r²SCAN run on melt-quenched amorphous InGaZnO4 (quench rate 3 K/ps), In atom (bonded to 5 O; 2.97 Å from the defect) at an O vacancy holding one H (charge -1; as H on metal; the missing O was bonded to 1 In, 1 Ga and 2 Zn; nearest metals Ga at 1.2 Å, Ga at 1.7 Å, Ga at 2.8 Å, Zn at 3.0 Å and In at 3.3 Å) (remark: not checked against measurements; a learned potential made the glass; it may ionize in a larger cell; metals trap two of the electrons, and in HSE06 such forms are almost never as stable as charge +1; without the cell's charged background, about 0.2 eV higher per unit of positive charge; with the core hole its sign may differ) finished: initial-state In 1s binding-energy shift (relative to its element's mean in the defect-free film) = -0.14 eV, initial-state In 1s binding-energy shift (relative to the same atom without the defect) = 0.09 eV